Q: What does HSE12 give for a 2D form of InGa₅Se₂S₄ (space group Cm, no. 8) (1L)?
A: The conduction-band effective mass is 0.21 m_0.